Computed values

HSE06 hybrid DFT run on KNaHg2Cl6 [Pmn21] finished: calculated smallest valence-to-conduction band separation at the same k-point = 3.93 eV
r2SCAN meta-GGA run on Li2Si2O5 [P1] finished: calculated smallest valence-to-conduction band separation at the same k-point = 5.29 eV
r2SCAN meta-GGA run on CuFe2O4 [C2/c] finished: calculated smallest valence-to-conduction band separation at the same k-point = 0.65 eV
r2SCAN meta-GGA run on BaP2N4 [Imm2] finished: calculated smallest valence-to-conduction band separation at the same k-point = 4.37 eV
r2SCAN+U run on Li5Fe3O8 [C2/m] finished: calculated smallest valence-to-conduction band separation at the same k-point = 0.44 eV
HSE06 hybrid DFT run on Ge5As2Te8 [P-3m1] finished: calculated smallest valence-to-conduction band separation at the same k-point = 0.35 eV
HSEsol run on LaYCl3 [C2/m] finished: calculated smallest valence-to-conduction band separation at the same k-point = 1.07 eV, mass density = 3.97 g/cm3, decomposition energy (negative if stable) = 36 meV/atom
HSE06 hybrid DFT run on K3InF6 [P21/c] finished: calculated smallest valence-to-conduction band separation at the same k-point = 7.84 eV